Zr3RhCo2Ga3, (10-10) film, about 12 Å thick (on the ordered crystal's own axes), with Ni for the outermost Co by GGA-PBEsol => work function 4.07 eV
orthorhombic HfTiPd (Pnma) by vdW-DF-cx => average DOS within approximately ±0.4 eV of the Fermi level 1.194 states/eV per atom
TiMnRhGe, (110)-oriented film, approx. thickness 13 Å, Pb instead of the outermost Ge by HSE => maximum spin magnetic moment on a single atom 4.117 μ_B
HfAu4Ga, (100) film, about 7 Å thick ({110} on the underlying tetragonal axes), with Ni for the outermost Au by GGA-PBEsol => calculated bandgap 0.00 eV
Ba2PN3 (Cmcm), (110) surface, 10.9 Å film by GGA-PBEsol => VBM depth below vacuum 2.50 eV
trigonal Y₂SSeH₂ (P3̄m1) by GGA-PBEsol => volume 15.3 Å³/atom
tetragonal ZrCoSi (P4/nmm), Al substituting for Si (Al(Si)), substitution level 1/8 by r²SCAN => substitution energy 1.38 eV
tetragonal TaNb₄Si₃ (I4/mcm) by r²SCAN => formation energy per atom -0.68 eV per atom
monoclinic Nb₅V (C2/m), (1 0 0) surface, film thickness 14.5 Å by GGA-PBEsol => average DOS within approximately ±0.2 eV of the Fermi level 1.278 states/eV per atom
Heusler MnCo₂Si (Fm3̄m), Sc substituting for Co (Sc(Co)), substitution level 1/16 by PBEsol+DMFT => largest lasting magnetic moment of any d shell in the paramagnetic regime 3.285 μ_B, max. d-shell μ_inst 3.485 μ_B
tetragonal Lu₂GeTe (I4̄2d) by LDA (remark: doubtful: it includes the strain energy of another functional's geometry) => formation energy per atom -0.43 eV per atom
triclinic SrAs₂S₄ (P1) by rSCAN => formation energy per atom -0.79 eV per atom
monoclinic La₄PtSeS₂ (P2/m), Te substituting for Se (Te(Se)), substitution level 1/4 by GGA-PBEsol => average DOS within approximately ±0.4 eV of the Fermi level 0.641 states/eV per atom
trigonal Hf₂SnSe₆ (P3̄1m), atomically thin sheet, 3-layer-thick film by HSE06+D3 => calculated smallest direct gap 1.299 eV
tetragonal VCoNi₂ (P4/mmm) by HSE => calculated bandgap 0.00 eV
trigonal Ta₂NbWC₂ (P3m1), (112̄0) surface, film thickness 4.6 Å by GGA-PBEsol => work function 3.74 eV